DFT results

Al₃GaP₃As (space group P3m1, no. 156), (112̄0)-oriented surface, 7.8 Å film; HSE06; E_surf 0.79 J/m²
NbGdO₄ (space group C2/c, no. 15), (010)-oriented surface, 5.5 Å film; PBEsol; E_surf 1.21 J/m²
Pd5Sn (space group Cmmm), (010) surface, 11.4 Å film; SevenNet-0 (machine-learned potential); E_surf 1.48 J/m²
Ga₂PdSc₃ (space group P4/mmm, no. 123), (101)-oriented surface, 12.6 Å film; PBEsol; E_surf 1.66 J/m²
TiTaW2 (space group Imm2), (010) surface, 9.0 Å film; PBEsol; E_surf 2.86 J/m²
K2N2F (space group C2/m), (010) surface, 7.6 Å film; PBEsol; E_surf 0.27 J/m²
Cd2ZnTe3 (space group C2), (100) surface, 20.2 Å film; HSE06; E_surf 0.25 J/m²
ZnAgYLa (space group P4mm, no. 99), (110)-oriented surface, 5.1 Å film; r2SCAN; E_surf 0.99 J/m²
ZnFe₈ (space group I4/mmm, no. 139), (110)-oriented surface, 11.9 Å film; HISS (remark: doubtful: it includes the strain energy of another functional's geometry); E_surf 1.92 J/m²
Sc₂S₃ (space group R3̄c, no. 167), (101̄0)-oriented surface, 5.5 Å film; HSE06; E_surf 0.84 J/m²
Ga₂Pd₈Ge (space group Immm, no. 71), (010)-oriented surface, 10.5 Å film; PET-OMAD-S (machine-learned potential); E_surf 1.47 J/m²
PtNiAgAl3 (space group P3m1), (11-20) surface, 5.8 Å film; r2SCAN; E_surf 1.38 J/m²
AlNiMoTa (space group F4̄3m, no. 216), (110)-oriented surface, 8.7 Å film; r2SCAN+rVV10; E_surf 2.57 J/m²
Ni₄Pt₇ (space group P1̄, no. 2), (100)-oriented surface, 9.1 Å film; MEAM (force field); E_surf 2.07 J/m²
SrCa2Zn2 (space group Cmmm), (100) surface, 4.4 Å film; PET-OMAD-S (machine-learned potential); E_surf 0.53 J/m²
Zn₂CdMgSe₄ (space group Cm, no. 8), (010)-oriented surface, 8.2 Å film; r2SCAN+D3(BJ)-ATM (remark: doubtful: it includes the strain energy of another functional's geometry); E_surf 0.51 J/m²
Mn₂Ti₃Hf (space group P4/mmm, no. 123), (110)-oriented surface, 8.5 Å film; HSE06 (remark: doubtful: it includes the strain energy of another functional's geometry); E_surf 2.36 J/m²
Al₂Cr (space group I4₁/amd, no. 141), (001)-oriented surface, 17.3 Å film; HSE06 (remark: doubtful: it includes the strain energy of another functional's geometry); E_surf 1.20 J/m²
Ga₂Ca₃Ge₄ (space group C2/m, no. 12), (010)-oriented surface, 8.2 Å film; r2SCAN; E_surf 0.90 J/m²
BiAuO₂ (space group P2₁/m, no. 11), (001)-oriented surface, 11.8 Å film; HSE06; E_surf 0.13 J/m²
La₂BaO₂ (space group I4/mmm, no. 139), (101)-oriented surface, 12.2 Å film; SevenNet-0 (machine-learned potential); E_surf 0.30 J/m²
NiW₂P₃ (space group C2/m, no. 12), (100)-oriented surface, 6.1 Å film; rev-vdW-DF2 (remark: doubtful: it includes the strain energy of another functional's geometry); E_surf 2.57 J/m²
Ag2Cu7 (space group Immm), (110) surface, 8.4 Å film; r2SCAN+SOC (remark: doubtful: it includes the strain energy of another functional's geometry); E_surf 1.33 J/m²
Mo₂WO₆ (space group P4₂/mnm, no. 136), (100)-oriented surface, 7.4 Å film; GAM (remark: doubtful: it includes the strain energy of another functional's geometry); E_surf 1.11 J/m²
CoRuTa (space group P6₃/mmc, no. 194), (101̄0)-oriented surface, 3.6 Å film; r2SCAN; E_surf 2.85 J/m²
Al₂Zn₂Mg₇ (space group C2/m, no. 12), (100)-oriented surface, 10.6 Å film; r2SCAN+rVV10 (remark: doubtful: it includes the strain energy of another functional's geometry); E_surf 0.99 J/m²
PtCuSb (space group F4̄3m, no. 216), (110)-oriented surface, 6.4 Å film; r2SCAN+SOC (remark: doubtful: it includes the strain energy of another functional's geometry); E_surf 0.95 J/m²
K₄H₃F (space group I4/mmm, no. 139), (100)-oriented surface, 5.5 Å film; PBEsol; E_surf 0.15 J/m²
HgPb₂S₂I₂ (space group C2/m, no. 12), (010)-oriented surface, 11.1 Å film; PBEsol; E_surf 0.25 J/m²
Zr₂Mn₂CGe₂ (space group I4/mmm, no. 139), (100)-oriented surface, 5.7 Å film; PBEsol; E_surf 2.11 J/m²
La2ScTiO6 (space group P21/c), (010) surface, 11.3 Å film; r2SCAN; E_surf 1.19 J/m²
EuOBr (space group P4/nmm, no. 129), (101)-oriented surface, 10.6 Å film; HSE06 (remark: doubtful: it includes the strain energy of another functional's geometry); E_surf 0.80 J/m²